DFT results

crystal & functional & shortest niobium-niobium distance [Å] \\
\hline
Σ3(77$\bar{2}$)/(1 1 10)[1$\bar{1}$0] asymmetric tilt GB in bcc Nb & r2SCAN & 2.49 \\